trigonal Hf3Zr3FeBi2 [P31m], Na at the Zr position, 1 out of 9 by HSE06 hybrid DFT -> mean density of states in a window of roughly ±0.4 eV centred on E_F 0.474 states/eV per atom
tetragonal Pt4In [I4/m], (100)-oriented surface, 6.3 Å thin film by DFT (PBEsol) (remark: doubtful) -> mean density of states in a window of roughly ±0.2 eV centred on E_F 1.027 states/eV per atom